DFT results

MnPtO₄ [C2/m, monoclinic]
functional: r²SCAN+rVV10
shear modulus (Hill average): 52.15 GPa
Young's modulus (Hill average): 128.7 GPa
largest spin moment on one atom: 2.976 μB
Poisson's ratio (Hill average): 0.234